First-principles data

According to r2SCAN+rVV10, Ba4Pt3Si16P4 (R3c) (no spin) has a cell volume per atom of 20 Å³/atom.